| Formula | Space group | System | Functional | Remark | CQ(⁶⁷Zn) [MHz] | Integrated spin magnetization in the atom's Voronoi volume [electrons] |
|---|---|---|---|---|---|---|
| B4 ZnO | - | zinc-site ruthenium, charge +3, spin 1/2, about Cs symmetry, nucleus: Zn with 3 O at 1.89 to 1.96 Å, 3.12 Å from the atom with the most spin | DD-PBE0 on HSE06 geometries | - | 54.4 | 0.008 |
| InGaZnO4 | P2/m | gallium-site antimony, Ga and Zn ordered in rows, charge +1, spin 1/2, about Cs symmetry, nucleus: Zn with 4 O at 1.95 to 2.03 Å, 3.25 Å from the atom with the most spin, mean of 2 alike | r2SCAN on HSE06 geometries | this charge is never the stable one | 10.9 | 0.012 |